{"formula": "ordered Cd₀.₅Hg₀.₅Se₀.₂₅S₀.₇₅", "sg": "C2", "xc": "DFT (r2SCAN)", "average distance from Se to its 4 nearest neighbors [angstrom]": 2.654, "average distance from S to its 4 nearest neighbors [angstrom]": 2.560}
{"formula": "HfOTe", "sg": "P4/nmm", "xc": "hybrid DFT (HSE06)", "calculated bandgap energy [eV]": 1.60}